Computed values

Nb3Sb2Te5 (space group I-43m) by DFT-r2SCAN => calculated largest Eg near the Fermi energy 1.051 eV, calculated E_LUMO − E_HOMO 1.051 eV